First-principles data

When the reaction 1/2 F2(g) → F(surface) on initially clean Si(100)-p(2×2) with buckled dimers after adsorption of 5.1 F atoms per nm² (1.18 nm² cell) is calculated with HSE06//r2SCAN+rVV10 (remark: r2SCAN+rVV10 missed its lab check on metals), the average reaction energy from zero to this coverage is -4.78 eV and the mean ΔE_rxn from 3.4 nm⁻² up to this coverage is -4.78 eV.

We ran rev-vdW-DF2//r2SCAN+rVV10 on the reaction O(surface) + Br2(g) → 2 Br(surface) + 1/2 O2(g) on bromine-modified In2O3(111) (bixbyite, bare starting surface, 0.6 substitutions/nm², each replacing one O with 2 Br) (1.78 nm² cell) (remark: not checked against measurements) and found that its average reaction energy from zero to this coverage is -1.66 eV.

When the reaction Br(g) → Br(surface) on Pt(111) surface carrying 11.2 adsorbed bromine atoms per nm², with no termination before adsorption (0.80 nm² cell) is calculated with RPBE//r2SCAN+rVV10 (remark: r2SCAN+rVV10 missed its lab check; a rebuilt layer, which a real surface needn't reach; r2SCAN+rVV10's magnetism here may be an artefact), the average reaction energy from zero to this coverage is -1.65 eV.

We ran RPBE//r2SCAN+rVV10 on the reaction OH(surface) + HBr(g) → Br(surface) + H2O(g) on hydroxylated β-Ga2O3(010), with 5.8 terminal OH and 5.8 bridging OH per nm², after replacing 11.6 OH per nm² by Br (1.37 nm² cell) (remark: not checked against measurements; a rebuilt layer, which a real surface needn't reach) and found that its average reaction energy from zero to this coverage is -0.13 eV and its mean ΔE_rxn from 8.7 nm⁻² up to this coverage is 0.18 eV.

We ran RPBE//r2SCAN+rVV10 on the reaction 1/2 Br2(g) → Br(surface) on initially bare TiN(100), after adsorbing 8.4 Br per nm² (0.71 nm² cell) (remark: not checked against measurements) and found that its average reaction energy from zero to this coverage is -1.12 eV and its mean ΔE_rxn from 5.6 nm⁻² up to this coverage is -0.16 eV.

When the reaction HCl(g) → HCl(surface, split or whole) on HCl/a-HfO2 at 5.0 HCl adsorbed per nm², with 6.7 OH per nm² before adsorption (1.20 nm² cell) is calculated with r2SCAN+rVV10 (remark: not checked against measurements; a rebuilt layer, which a real surface needn't reach; one patch of a glass that a learned potential made), the average reaction energy from zero to this coverage is -1.30 eV and the mean ΔE_rxn from 3.3 nm⁻² up to this coverage is -0.92 eV.

We ran HSE06//r2SCAN+rVV10 on the reaction HF(g) → HF(surface, split or whole) on HF-exposed β-Si3N4(0001) with 6.0 NH2/nm² and 6.0 NH/nm², after 2.7 HF/nm² had adsorbed (1.50 nm² cell) (remark: not checked against measurements) and found that its average reaction energy from zero to this coverage is -1.04 eV and its mean ΔE_rxn from 1.3 nm⁻² up to this coverage is -1.13 eV.

We ran r2SCAN+rVV10 on the reaction HF(g) → HF(surface, split or whole) on hydroxylated α-cristobalite SiO2(101) with 4.9 single silanols per nm², after adsorption of 0.6 HF per nm² (1.63 nm² cell) (remark: not checked against measurements) and found that its average reaction energy from zero to this coverage is -1.04 eV.

We ran RPBE//r2SCAN+rVV10 on the reaction HF(g) → F(surface) + 1/2 H2(g) on F adsorbed on clean AlN(10-10), coverage 13.0 nm⁻² (0.93 nm² cell) (remark: not checked against measurements; a rebuilt layer, which a real surface needn't reach; not fully relaxed) and found that its average reaction energy from zero to this coverage is -0.97 eV.

We ran r2SCAN+rVV10 on the reaction HBr(g) → HBr(surface, split or whole) on HBr/a-InGaZnO4 (coverage 7.7 nm⁻², clean starting surface) (1.16 nm² cell) (remark: not checked against measurements; a rebuilt layer, which a real surface needn't reach; one patch of a glass that a learned potential made) and found that its average reaction energy from zero to this coverage is -1.87 eV and its mean ΔE_rxn from 6.0 nm⁻² up to this coverage is -1.11 eV.

We ran RPBE//r2SCAN+rVV10 on the reaction Br(g) → Br(surface) on Mo(110) surface carrying 1.2 adsorbed bromine atoms per nm², with no termination before adsorption (0.84 nm² cell) (remark: r2SCAN+rVV10 missed its lab check) and found that its average reaction energy from zero to this coverage is -3.45 eV.

When the reaction HBr(g) → HBr(surface, split or whole) on HBr-adsorbed anatase TiO2(101) (2.6 HBr/nm², initially bare) (1.16 nm² cell) is calculated with r2SCAN+rVV10 (remark: not checked against measurements), the average reaction energy from zero to this coverage is -1.28 eV and the mean ΔE_rxn from 1.7 nm⁻² up to this coverage is -1.32 eV.

We ran HSE06//r2SCAN+rVV10 on the reaction HF(g) → HF(surface, split or whole) on initially bare Si0.5Ge0.5(100), with buckled dimers (p(2×2)), after adsorbing 6.5 HF per nm² (1.23 nm² cell) (remark: r2SCAN+rVV10 missed its lab check on metals; a rebuilt layer, which a real surface needn't reach; one random arrangement of the alloy) and found that its average reaction energy from zero to this coverage is -1.91 eV and its mean ΔE_rxn from 4.9 nm⁻² up to this coverage is -1.11 eV.

When the reaction 1/2 F2(g) → F(surface) on initially bare Cu(111), after adsorbing 4.6 F per nm² (0.66 nm² cell) is calculated with r2SCAN+rVV10 (remark: this method missed its lab check), the average reaction energy from zero to this coverage is -3.18 eV and the mean ΔE_rxn from 1.5 nm⁻² up to this coverage is -3.17 eV.

We ran r2SCAN+rVV10 on the reaction S(surface) + HF(g) + 1/2 H2(g) → F(surface) + H2S(g) on monolayer MoS2, after replacing 2.9 S per nm² by F (1.40 nm² cell) (remark: not checked against measurements) and found that its average reaction energy from zero to this coverage is 1.97 eV and its mean ΔE_rxn from 1.4 nm⁻² up to this coverage is 1.91 eV.

We ran HSE06//r2SCAN+rVV10 on the reaction 1/2 F2(g) → F(surface) on initially clean Ge(100)-p(2×2) with buckled dimers after adsorption of 9.4 F atoms per nm² (1.28 nm² cell) (remark: r2SCAN+rVV10 missed its lab check on metals; a rebuilt layer, which a real surface needn't reach) and found that its average reaction energy from zero to this coverage is -3.50 eV and its mean ΔE_rxn from 7.8 nm⁻² up to this coverage is -3.29 eV.